DFT results

With HLE16, we obtain for LuBiC3N6 [R3] (-1% biaxial strain in the (0001) plane) (remark: doubtful) a hole mass (harmonic mean over directions) of 2.555 m_e.